Calculated properties

| Formula | System | Theory | Remark | E$_{TS}$ − E(separately adsorbed products) [eV] |
|---|---|---|---|---|
| the reaction SiH3CH3* → SiH2CH3* + H* on Ni/Si-terminated NiSi(111) precovered with 8.6 CO per nm² | 1.16 nm² cell | rev-vdW-DF2 | this method missed its lab check on clean surfaces' barriers; the surface itself rearranges; the layer rearranges into a higher form than its reference, and a lower one may exist | 1.24 |
| Cl loss from MoCl$_{5}$* to give MoCl$_{4}$* and Cl* on the Si-terminated (112) facet of tetragonal-phase MoSi$_{2}$ already carrying 5.6 I adatoms per nm² | cell cross-section 1.24 nm^2 | RPBE//rev-vdW-DF2 | the surface itself rearranges; the layer rearranges into a higher form than its reference, and a lower one may exist; the search may have missed a lower arrangement of the layer; the top lies below the separated reactants or products | -1.20 |
| the reaction Si2H6* → SiH3SiH2* + H* on Si-terminated tetragonal WSi2(112) precovered with 4.8 CH3 per nm² | 1.24 nm² cell | optB88-vdW//rev-vdW-DF2 | the same calculation in rev-vdW-DF2 missed its lab check on clean surfaces' barriers; the layer rearranges into a higher form than its reference, and a lower one may exist | 0.52 |
| reaction SiH$_{2}$Cl$_{2}$* → SiH$_{2}$Cl* + Cl* on Si-terminated NbSi$_{2}$(10$\bar{1}$2) precovered with 3.9 N(CH$_{3}$)$_{2}$ per nm² | cell cross-section 1.53 nm^2 | r²SCAN+rVV10//rev-vdW-DF2 | the same calculation in rev-vdW-DF2 missed its lab check on clean surfaces' barriers; the surface itself rearranges; the barrier may be far too high, as the path may not begin at the reactant's lowest pose; the layer rearranges into a higher form than its reference, and a lower one may exist; getting through the layer probably has a higher barrier; the saddle is mainly another motion than the bond's breaking; further bonds break past the saddle | 1.41 |